{"formula": "HgWO₃F₂", "sg": "P2₁/m", "xc": "r2SCAN", "field gradient Vzz (Hg) [×10²¹ V/m²]": -49.4, "field gradient's asymmetry (Hg)": 0.02, "quadrupole coupling size (Hg) [MHz]": 462, "highest NQR line (Hg) [MHz]": 231}
{"formula": "YNi2Ga2", "sg": "P4/nmm", "xc": "r2SCAN", "universal anisotropy index": 0.84}
{"formula": "a-B₁₀Co₅₅Fe₂₁Zr₁₄", "xc": "r2SCAN", "remark": "a learned potential made the glass; the density missed its lab check", "mean coordination by solid-angle shells": 12.210, "mean bond length by solid-angle shells [Å]": 2.579}
{"formula": "a-Cu₃₈Zr₆₂", "xc": "r2SCAN", "remark": "a learned potential made the glass; the density missed its lab check", "Young's modulus [GPa]": 57.256, "mean coordination by solid-angle shells": 12.140, "mean bond length by solid-angle shells [Å]": 3.023}
{"formula": "Sr5Si2N6", "sg": "C2/c", "case": "holes", "xc": "r²SCAN + SOC", "highest power factor over relaxation time (600 K) [×10¹⁰ W/(m K² s)]": 14, "highest power factor over relaxation time (900 K) [×10¹⁰ W/(m K² s)]": 18}
{"formula": "Bi₃InSe₆", "sg": "R3m", "case": "holes", "xc": "HSE06 + SOC", "highest power factor over relaxation time (with a coefficient of at least 100 microvolt per K, 300 K) [×10¹⁰ W/(m K² s)]": 2.0, "highest power factor over relaxation time (with a coefficient of at least 100 microvolt per K, 600 K) [×10¹⁰ W/(m K² s)]": 7.9}
{"formula": "Sr₂MnReO₆ double perovskite", "xc": "r²SCAN+U", "elastic constant (C25) [GPa]": 3.1, "elastic constant (C35) [GPa]": 2.4}
{"formula": "cubic Mg₃P₂", "case": "at a temperature of 600 K", "xc": "r2SCAN", "frequency below which heat is carried (50%) [cm-1]": 56, "frequency below which heat is carried (90%) [cm-1]": 136}
{"formula": "W2MnFe3", "sg": "P63/mmc", "xc": "r²SCAN + SOC", "orbital moments (spins along a, Mn) [μB]": 0.010}
{"formula": "In₂Sn₃S₇", "sg": "P2₁/m", "xc": "r²SCAN + SOC", "remark": "The undoped crystal's own electrons and holes change the coefficient by 10 μV/K or more up to 10¹⁸ per cm³ at 600 K and up to 10¹⁹ at 900 K, and the second set's often at heavier doping and lower temperature too. Those values hang on the gap, and on giving electrons and holes the same relaxation time. r2SCAN usually makes a gap too narrow. HSE06 gives these bands a gap of 1.02 eV", "undoped carriers of each sign (300 K) [per cm³]": 6.8e+13}
{"formula": "Ti₃GaC₂", "sg": "P6₃/mmc", "xc": "HSE06 + SOC", "undoped Seebeck coefficient (c, 300 K) [μV/K]": -2, "undoped Seebeck coefficient (c, 600 K) [μV/K]": -2, "undoped Seebeck coefficient (c, 900 K) [μV/K]": -7}
{"formula": "BiRu₂O₆", "sg": "P-31m", "xc": "r²SCAN + SOC", "orbital moments (spins along c, Ru) [μB]": -0.009, "orbital moments (spins along c, O) [μB]": 0.008, "orbital moments (spins along [1 −1 0], Ru) [μB]": 0.003}
{"formula": "MnV₄O₁₂", "sg": "C2", "case": "at a temperature of 300 K", "xc": "r²SCAN+U", "frequency below which heat is carried in 100 nm grains (50%) [cm-1]": 66}
{"formula": "Na2IrH2F8", "sg": "C2/m", "xc": "r2SCAN", "sizes of spin moments (with spin-orbit coupling, Ir) [μB]": 0.21, "net spin moment (with spin-orbit coupling) [μB per formula unit]": 0.41}
{"formula": "Ti₂IrPd", "sg": "P4/mmm", "xc": "r2SCAN", "quadrupole coupling size (Ir) [MHz]": 92.4, "highest NQR line (Ir) [MHz]": 46.2}
{"formula": "AuI", "sg": "P42/ncm", "case": "197Au Mössbauer spectrum", "xc": "r²SCAN+rVV10", "quadrupole splitting (Au) [mm/s]": -2.86, "field gradient Vzz (Au) [×10²¹ V/m²]": -26.5, "field gradient's asymmetry (Au)": 0.33}
{"formula": "Sr₅Si₂Sb", "sg": "I4/mcm", "xc": "r2SCAN", "formation energy [eV/atom]": -0.8}
{"formula": "Pb(111)/LaInO₃(010)", "xc": "r²SCAN+rVV10 with HSE06 band edges", "electron barrier [eV]": 1.18}
{"formula": "Ga2Al2As2O9", "sg": "Pbam", "case": "Ge on As's site", "xc": "r²SCAN with HSE06 band edges", "classical barrier to nonradiative capture (electron capture at charge 0) [eV]": 0.34}
{"formula": "ScTa2S4", "sg": "Imm2", "xc": "r2SCAN", "computed band gap [eV]": 0.2}
{"formula": "Sr₃GeO₅", "sg": "P4/ncc", "case": "point defect As_Ge, at the chemical potential limit most favorable to the defect", "xc": "r²SCAN with HSE06 band edges", "formation energy with Fermi level at valence band top (charge 0) [eV]": 1.44}
{"formula": "Fe2PdPt6", "sg": "C2/m", "xc": "r²SCAN + SOC", "orbital moments (spins along [1 0 −3], Fe) [μB]": 0.080, "orbital moments (spins along [1 0 −3], Pd) [μB]": 0.001, "orbital moments (spins along b, Fe) [μB]": 0.077, "orbital moments (spins along b, Pd) [μB]": -0.006}
{"formula": "hexagonal La2O2S", "sg": "P-3m1", "case": "on the r2SCAN structure", "xc": "G₀W₀@PBE", "computed band gap [eV]": 4.4}
{"formula": "AlVO₄", "sg": "P-1", "case": "holes", "xc": "r²SCAN + SOC", "remark": "The holes are so heavy that they may hop rather than move in bands, which the calculation assumes", "highest power factor over relaxation time (600 K) [×10¹⁰ W/(m K² s)]": 7.2, "highest power factor over relaxation time (900 K) [×10¹⁰ W/(m K² s)]": 7.7}